Calculated properties

Calculations on lutetium pyrosilicate in P21/c, no. 14 (at 600 K) with r²SCAN yield a lattice contribution to the thermal conductivity along a within one grain of size 100 nm of 2.5 W m-1 K-1, a κL along b in a single 100 nm grain of 2.3 W m-1 K-1 and a lattice contribution to the thermal conductivity along c within one grain of size 100 nm of 2.6 W m-1 K-1.

With r²SCAN, we obtain for Y2ScAlO6 in P21/c (at 600 K) a lattice contribution to the thermal conductivity along a within one grain of size 100 nm of 2.9 W m-1 K-1, a κL along b in a single 100 nm grain of 2.7 W m-1 K-1 and a lattice contribution to the thermal conductivity along c within one grain of size 100 nm of 2.9 W m-1 K-1.

With r²SCAN, we obtain for ordered ZnSn0.5Ge0.5N2 in I-4, no. 82 (at 300 K) a lattice contribution to the thermal conductivity along a within one grain of size 100 nm of 15 W m-1 K-1, a κL along b in a single 100 nm grain of 15 W m-1 K-1 and a lattice contribution to the thermal conductivity along c within one grain of size 100 nm of 14 W m-1 K-1.

Calculations on BiSb3Te6 in Cm, no. 8 (at 300 K) with r²SCAN+rVV10 yield a lattice contribution to the thermal conductivity along a within one grain of size 100 nm of 0.37 W m-1 K-1, a κL along b in a single 100 nm grain of 1.3 W m-1 K-1 and a lattice contribution to the thermal conductivity along c within one grain of size 100 nm of 1.2 W m-1 K-1.

Calculations on MgS in R3m (at 300 K) with r²SCAN yield a lattice contribution to the thermal conductivity along a within one grain of size 100 nm of 18 W m-1 K-1, a κL along b in a single 100 nm grain of 18 W m-1 K-1 and a lattice contribution to the thermal conductivity along c within one grain of size 100 nm of 13 W m-1 K-1.

With r²SCAN, we obtain for BO4Sb in I41/amd, no. 141 (at 600 K) a lattice contribution to the thermal conductivity along a within one grain of size 100 nm of 7.1 W m-1 K-1, a κL along b in a single 100 nm grain of 7.1 W m-1 K-1 and a lattice contribution to the thermal conductivity along c within one grain of size 100 nm of 9.2 W m-1 K-1.

With r²SCAN, we obtain for silver chromium zirconium sulfide (AgCrZrS4) in Imma, no. 74 (at 300 K) a lattice contribution to the thermal conductivity along a within one grain of size 100 nm of 1.8 W m-1 K-1, a κL along b in a single 100 nm grain of 2.0 W m-1 K-1 and a lattice contribution to the thermal conductivity along c within one grain of size 100 nm of 1.0 W m-1 K-1.

With r²SCAN+rVV10, we obtain for rubidium iron sulfide (RbFeS2) in C2/c, no. 15 (at 300 K) a lattice contribution to the thermal conductivity along a within one grain of size 100 nm of 1.3 W m-1 K-1, a κL along b in a single 100 nm grain of 0.69 W m-1 K-1 and a lattice contribution to the thermal conductivity along c within one grain of size 100 nm of 3.7 W m-1 K-1.